{"compound": "amorphous In-Zn oxide (In:Zn = 1:1)", "system": "O atom (bonded to 2 In and 1 Zn; to 2 In and 2 Zn without the defect; 2.16 Å from the defect) at an O vacancy (charge +2; the missing O was bonded to 3 In; nearest metals In at 1.9 Å, In at 2.1 Å, In at 2.6 Å, Zn at 2.9 Å and Zn at 3.3 Å)", "method": "DFT (r2SCAN)", "remark": "such values missed their lab check; a learned potential made the glass", "¹⁷O quadrupole coupling constant (C_Q) [MHz]": 5.62, "EFG asymmetry parameter η": 0.23}
{"compound": "amorphous In-Zn oxide (In:Zn = 5:1)", "system": "O atom (bonded to 3 In and 1 Zn at 2.04 to 2.18 Å), defect-free, quenched sample 1", "method": "HSE06 on r2SCAN geometries", "remark": "such values missed their lab check; a learned potential made the glass; the sign means little, as η is near 1", "¹⁷O quadrupole coupling constant (C_Q) [MHz]": 0.91}
{"compound": "amorphous InGaZnO4", "system": "O atom (bonded to 1 In and 2 Ga; 2.30 Å from the defect) at an O vacancy holding two H (charge 0; as two H on metals; the missing O was bonded to 3 In and 1 Ga; nearest metals Ga at 1.7 Å, In at 2.1 Å, In at 2.3 Å, In at 2.6 Å and Zn at 3.4 Å)", "method": "LAK on r2SCAN geometries", "remark": "such values missed their lab check; a learned potential made the glass", "¹⁷O quadrupole coupling constant (C_Q) [MHz]": 5.91}
{"compound": "amorphous mixed oxide of indium, gallium and zinc in the atomic proportions 1:1:4", "system": "O atom (bonded to 1 In and 2 Zn at 1.90 to 2.07 Å), defect-free quenched configuration #4", "method": "r2SCAN with semicore states", "remark": "such values missed their lab check; a learned potential made the glass", "¹⁷O quadrupole coupling constant (C_Q) [MHz]": 4.75}
{"compound": "amorphous mixed oxide of indium, gallium and zinc in the atomic proportions 5:1:3", "system": "O atom (of a hydroxyl; neighbours In at 2.09 Å (which has 6 O), In at 2.15 Å (6 O); H at 1.002 Å; 1.0 Å from the defect) at interstitial H (charge +1; as a hydroxyl; nearest metals In at 2.5 Å, In at 2.5 Å, In at 3.0 Å, In at 3.0 Å and In at 3.0 Å)", "method": "LAK on r2SCAN geometries", "remark": "such values missed their lab check; a learned potential made the glass", "¹⁷O quadrupole coupling constant (C_Q) [MHz]": 5.08, "EFG asymmetry parameter η": 0.77}
{"compound": "amorphous mixed oxide of indium, gallium and zinc in the atomic proportions 10:1:1", "system": "O atom (bonded to 4 In; 3.33 Å from the defect) at an O vacancy (charge +2; the missing O was bonded to 2 In, 1 Ga and 1 Zn; nearest metals Zn at 1.9 Å, In at 2.3 Å, In at 2.5 Å, Ga at 2.5 Å and Ga at 3.6 Å)", "method": "HSE06 on r2SCAN geometries", "remark": "such values missed their lab check; a learned potential made the glass", "¹⁷O quadrupole coupling constant (C_Q) [MHz]": 2.55}
{"compound": "amorphous In-Ga oxide (In:Ga = 3:1)", "system": "O atom (bonded to 4 In; 2.85 Å from the defect) at an O vacancy (charge +2; the missing O was bonded to 4 In; nearest metals In at 2.3 Å, In at 2.3 Å, In at 2.5 Å, In at 3.0 Å and In at 3.2 Å)", "method": "DFT (r2SCAN)", "remark": "such values missed their lab check; a learned potential made the glass; includes a lasting rearrangement of the glass; the sign means little, as η is near 1", "¹⁷O quadrupole coupling constant (C_Q) [MHz]": 3.16, "EFG asymmetry parameter η": 0.91}
{"compound": "amorphous In-Ga-Zn oxide (In:Ga:Zn = 1:3:2)", "system": "O atom (bonded to 2 In and 1 Ga at 1.81 to 2.24 Å), defect-free, quenched sample 4", "method": "LAK on r2SCAN geometries", "remark": "such values missed their lab check; a learned potential made the glass", "¹⁷O quadrupole coupling constant (C_Q) [MHz]": 4.29}
{"compound": "amorphous mixed oxide of indium, gallium and zinc in the atomic proportions 1:3:6", "system": "O atom (bonded to 1 In and 3 Zn; 3.13 Å from the defect) at an O vacancy holding one H (charge -1; as H on metal; the missing O was bonded to 1 Ga and 3 Zn; nearest metals Ga at 1.8 Å, Zn at 1.9 Å, Zn at 2.2 Å, Zn at 2.6 Å and Zn at 3.3 Å)", "method": "LAK on r2SCAN geometries", "remark": "such values missed their lab check; a learned potential made the glass; metals trap two of the electrons, and in HSE06 such forms are almost never as stable as charge +1", "¹⁷O quadrupole coupling constant (C_Q) [MHz]": -2.19}
{"compound": "amorphous mixed oxide of indium, gallium and zinc in the atomic proportions 3:1:2", "system": "O atom (bonded to 1 In, 1 Ga and 1 Zn at 1.80 to 2.04 Å), defect-free quenched configuration #7", "method": "DFT (r2SCAN)", "remark": "such values missed their lab check; a learned potential made the glass", "¹⁷O quadrupole coupling constant (C_Q) [MHz]": 5.50, "EFG asymmetry parameter η": 0.25}
{"compound": "a-In-Zn-O (cation ratio In:Zn = 1:5)", "system": "O atom (bonded to 4 Zn at 1.93 to 1.99 Å), defect-free quenched configuration #2", "method": "DFT (r2SCAN)", "remark": "such values missed their lab check; a learned potential made the glass", "¹⁷O quadrupole coupling constant (C_Q) [MHz]": 1.58, "EFG asymmetry parameter η": 0.79}
{"compound": "amorphous mixed oxide of indium, gallium and zinc in the atomic proportions 4:1:1", "system": "O atom (bonded to 4 In; 3.62 Å from the defect) at an O vacancy (charge 0; the missing O was bonded to 4 In; nearest metals In at 1.6 Å, In at 2.0 Å, In at 2.2 Å, In at 2.6 Å and Ga at 3.7 Å)", "method": "HSE06 on r2SCAN geometries", "remark": "such values missed their lab check; a learned potential made the glass; it may ionize in a larger cell; the sign means little, as η is near 1", "¹⁷O quadrupole coupling constant (C_Q) [MHz]": -1.00}
{"compound": "amorphous In-Zn oxide (In:Zn = 1:2)", "system": "O atom (bonded to 3 In and 1 Zn at 1.99 to 2.17 Å), defect-free, quenched sample 1", "method": "LAK on r2SCAN geometries", "remark": "such values missed their lab check; a learned potential made the glass", "¹⁷O quadrupole coupling constant (C_Q) [MHz]": 2.07}
{"compound": "amorphous In2O3", "system": "O atom (bonded to 3 In; 3.61 Å from the defect) at interstitial H (charge -1; as a hydroxyl; nearest metals In at 2.7 Å, In at 2.8 Å, In at 2.9 Å, In at 3.0 Å and In at 3.1 Å)", "method": "LAK on r2SCAN geometries", "remark": "such values missed their lab check; a learned potential made the glass; it may ionize in a larger cell; metals trap two of the electrons, and in HSE06 such forms are almost never as stable as charge +1", "¹⁷O quadrupole coupling constant (C_Q) [MHz]": 4.56}
{"compound": "amorphous In-Ga-Zn oxide (In:Ga:Zn = 3:2:1)", "system": "O atom (bonded to 2 Ga and 1 Zn; 2.65 Å from the defect) at an O vacancy holding one H (charge +1; as H on metal; the missing O was bonded to 3 In and 1 Ga; nearest metals Ga at 2.1 Å, In at 2.2 Å, In at 2.3 Å, In at 2.6 Å and Zn at 3.6 Å)", "method": "LAK on r2SCAN geometries", "remark": "such values missed their lab check; a learned potential made the glass; the sign means little, as η is near 1", "¹⁷O quadrupole coupling constant (C_Q) [MHz]": 3.81}
{"compound": "amorphous Ga2O3", "system": "O atom (bonded to 4 Ga; 2.82 Å from the defect) at an O vacancy (charge +2; the missing O was bonded to 3 Ga; nearest metals Ga at 1.9 Å, Ga at 2.1 Å, Ga at 2.3 Å, Ga at 3.0 Å and Ga at 3.1 Å)", "method": "HSE06 on r2SCAN geometries", "remark": "such values missed their lab check; a learned potential made the glass; includes a lasting rearrangement of the glass", "¹⁷O quadrupole coupling constant (C_Q) [MHz]": -3.77}
{"compound": "a-Ga-Zn-O (cation ratio Ga:Zn = 1:1)", "system": "O atom (bonded to 2 Ga and 1 Zn; 2.76 Å from the defect) at interstitial H (charge -1; as H on metal; nearest metals Zn at 1.7 Å, Zn at 1.9 Å, Ga at 2.4 Å, Ga at 3.2 Å and Zn at 3.3 Å)", "method": "LAK on r2SCAN geometries", "remark": "such values missed their lab check; a learned potential made the glass; usually not the lowest form at this charge", "¹⁷O quadrupole coupling constant (C_Q) [MHz]": 4.58}
{"compound": "a-In-Ga-O (cation ratio In:Ga = 1:5)", "system": "O atom (bonded to 2 In and 1 Ga; 3.10 Å from the defect) at interstitial H (charge +1; as a hydroxyl; nearest metals Ga at 2.3 Å, Ga at 2.4 Å, Ga at 2.5 Å, Ga at 2.8 Å and Ga at 3.4 Å)", "method": "LAK on r2SCAN geometries", "remark": "such values missed their lab check; a learned potential made the glass; includes a lasting rearrangement of the glass", "¹⁷O quadrupole coupling constant (C_Q) [MHz]": 3.47}
{"compound": "amorphous mixed oxide of indium, gallium and zinc in the atomic proportions 2:1:1", "system": "O atom (bonded to 3 In and 1 Zn; 3.00 Å from the defect) at interstitial H (charge +1; as a hydroxyl; nearest metals Ga at 2.5 Å, In at 2.6 Å, In at 2.6 Å, Zn at 2.8 Å and In at 2.9 Å)", "method": "LAK on r2SCAN geometries", "remark": "such values missed their lab check; a learned potential made the glass", "¹⁷O quadrupole coupling constant (C_Q) [MHz]": -2.24}
{"compound": "a-In-Ga-O (cation ratio In:Ga = 2:1)", "system": "O atom (bonded to 2 In and 1 Ga at 1.89 to 2.16 Å), defect-free quenched configuration #2", "method": "LAK on r2SCAN geometries", "remark": "such values missed their lab check; a learned potential made the glass", "¹⁷O quadrupole coupling constant (C_Q) [MHz]": 4.65}
{"compound": "amorphous mixed oxide of indium, gallium and zinc in the atomic proportions 1:4:1", "system": "O atom (bonded to 3 Ga; 3.57 Å from the defect) at interstitial H (charge +1; as a hydroxyl; nearest metals In at 2.4 Å, Ga at 2.5 Å, Ga at 2.6 Å, Ga at 2.8 Å and Ga at 3.0 Å)", "method": "HSE06 on r2SCAN geometries", "remark": "such values missed their lab check; a learned potential made the glass", "¹⁷O quadrupole coupling constant (C_Q) [MHz]": 4.01}
{"compound": "amorphous mixed oxide of indium, gallium and zinc in the atomic proportions 2:2:1", "system": "O atom (bonded to 2 In and 1 Ga at 1.84 to 2.13 Å), defect-free quenched configuration #3", "method": "DFT (r2SCAN)", "remark": "such values missed their lab check; a learned potential made the glass", "¹⁷O quadrupole coupling constant (C_Q) [MHz]": 3.75, "EFG asymmetry parameter η": 0.62}
{"compound": "a-In-Zn-O (cation ratio In:Zn = 1:3)", "system": "O atom (bonded to 2 In and 2 Zn; 3.35 Å from the defect) at interstitial H (charge -1; as a hydroxyl; nearest metals Zn at 2.4 Å, In at 2.5 Å, Zn at 2.6 Å, In at 2.6 Å and Zn at 2.8 Å)", "method": "LAK on r2SCAN geometries", "remark": "such values missed their lab check; a learned potential made the glass; metals trap two of the electrons, and in HSE06 such forms are almost never as stable as charge +1; includes a lasting rearrangement of the glass", "¹⁷O quadrupole coupling constant (C_Q) [MHz]": 1.68}
{"compound": "a-In-Ga-O (cation ratio In:Ga = 1:2)", "system": "O atom (bonded to 2 In and 2 Ga; to 2 In and 1 Ga without the defect; 3.99 Å from the defect) at interstitial H (charge -1; as a hydroxyl; nearest metals Ga at 2.5 Å, In at 2.6 Å, Ga at 2.7 Å, In at 2.7 Å and In at 3.5 Å)", "method": "DFT (r2SCAN)", "remark": "such values missed their lab check; a learned potential made the glass; metals trap two of the electrons, and in HSE06 such forms are almost never as stable as charge +1; includes a lasting rearrangement of the glass", "¹⁷O quadrupole coupling constant (C_Q) [MHz]": 2.53, "EFG asymmetry parameter η": 0.22}
{"compound": "a-Ga-Zn-O (cation ratio Ga:Zn = 2:1)", "system": "O atom (bonded to 3 Ga; 2.75 Å from the defect) at interstitial H (charge -1; as a hydroxyl; nearest metals Ga at 2.4 Å, Zn at 2.4 Å, Ga at 2.7 Å, Ga at 2.9 Å and Ga at 2.9 Å)", "method": "DFT (r2SCAN)", "remark": "such values missed their lab check; a learned potential made the glass; metals trap two of the electrons, and in HSE06 such forms are almost never as stable as charge +1; includes a lasting rearrangement of the glass", "¹⁷O quadrupole coupling constant (C_Q) [MHz]": 4.82, "EFG asymmetry parameter η": 0.31}
{"compound": "a-Ga-Zn-O (cation ratio Ga:Zn = 1:5)", "system": "O atom (bonded to 2 Ga and 1 Zn; 2.90 Å from the defect) at an O vacancy holding one H (charge +1; as H on metal; the missing O was bonded to 2 Ga and 1 Zn; nearest metals Ga at 1.7 Å, Zn at 1.8 Å, Ga at 3.0 Å, Zn at 3.5 Å and Zn at 3.5 Å)", "method": "HSE06 on r2SCAN geometries", "remark": "such values missed their lab check; a learned potential made the glass; includes a lasting rearrangement of the glass", "¹⁷O quadrupole coupling constant (C_Q) [MHz]": 5.22}
{"compound": "amorphous mixed oxide of indium, gallium and zinc in the atomic proportions 3:1:1", "system": "O atom (bonded to 3 In and 1 Ga at 1.95 to 2.18 Å), defect-free quenched configuration #3", "method": "DFT (r2SCAN)", "remark": "such values missed their lab check; a learned potential made the glass", "¹⁷O quadrupole coupling constant (C_Q) [MHz]": 2.35, "EFG asymmetry parameter η": 0.71}
{"compound": "amorphous In-Zn oxide (In:Zn = 2:1)", "system": "O atom (bonded to 4 In; 3.74 Å from the defect) at an O vacancy (charge +2; the missing O was bonded to 3 In and 1 Zn; nearest metals Zn at 1.9 Å, In at 2.3 Å, In at 2.6 Å, In at 2.7 Å and In at 3.2 Å)", "method": "LAK on r2SCAN geometries", "remark": "such values missed their lab check; a learned potential made the glass; the sign means little, as η is near 1", "¹⁷O quadrupole coupling constant (C_Q) [MHz]": -2.92}
{"compound": "amorphous mixed oxide of indium, gallium and zinc in the atomic proportions 1:1:2", "system": "O atom (bonded to 1 In, 1 Ga and 2 Zn; 2.65 Å from the defect) at an O vacancy holding one H (charge -1; as H on metal; the missing O was bonded to 1 In, 1 Ga and 2 Zn; nearest metals In at 1.7 Å, In at 2.1 Å, Zn at 2.2 Å, Ga at 2.7 Å and Zn at 3.2 Å)", "method": "LAK on r2SCAN geometries", "remark": "such values missed their lab check; a learned potential made the glass; metals trap two of the electrons, and in HSE06 such forms are almost never as stable as charge +1; includes a lasting rearrangement of the glass", "¹⁷O quadrupole coupling constant (C_Q) [MHz]": 3.04}
{"compound": "amorphous In-Ga-Zn oxide (In:Ga:Zn = 2:1:3)", "system": "O atom (bonded to 2 In and 2 Ga at 1.99 to 2.33 Å), defect-free, quenched sample 1", "method": "LAK on r2SCAN geometries", "remark": "such values missed their lab check; a learned potential made the glass", "¹⁷O quadrupole coupling constant (C_Q) [MHz]": 1.32}
{"compound": "a-Ga-Zn-O (cation ratio Ga:Zn = 1:2)", "system": "O atom (bonded to 1 Ga and 2 Zn at 1.86 to 1.93 Å), defect-free quenched configuration #2", "method": "DFT (r2SCAN)", "remark": "such values missed their lab check; a learned potential made the glass", "¹⁷O quadrupole coupling constant (C_Q) [MHz]": 3.76, "EFG asymmetry parameter η": 0.58}
{"compound": "amorphous mixed oxide of indium, gallium and zinc in the atomic proportions 5:1:6", "system": "O atom (bonded to 3 In and 1 Zn; to 3 In without the defect; 3.92 Å from the defect) at interstitial H (charge -1; as a hydroxyl; nearest metals Zn at 2.4 Å, Zn at 2.5 Å, In at 2.7 Å, Zn at 2.9 Å and Zn at 3.3 Å)", "method": "DFT (r2SCAN)", "remark": "such values missed their lab check; a learned potential made the glass; it may ionize in a larger cell; metals trap two of the electrons, and in HSE06 such forms are almost never as stable as charge +1", "¹⁷O quadrupole coupling constant (C_Q) [MHz]": 2.14, "EFG asymmetry parameter η": 0.76}